Simulation summary

Formula; Theory; Energy from the start [eV]
HfO2: polar orthorhombic HfO2 with 1 La and 2 O added, and 1 Hf removed, in charge state −1, structure 2377be; PBEsol; 0.13
Si: the Si(001) surface with 1 As, 1 P and 3 H added, structure a86f22; PBEsol; 0.48